Computed values

formula, symmetry, theory, E_f [eV/atom]
FeCo3Cs2Te4, "P1, no. 1", r²SCAN, -0.4
Hf2TaC2N, P3m1, r²SCAN, -1.2